Simulation summary

DD-PBE0 on HSE06 geometries run on monoclinic HfO2 in P21/c, Nb on Hf's site next to interstitial O, charge 0, spin 1/2, about C1 symmetry, nucleus: O with 3 Hf at 2.05 to 2.10 Å, 4.4 Å from the atom with the most spin (remark: this charge is never the stable one; the sign means little, as η is near 1) finished: ¹⁷O CQ = -0.84 MHz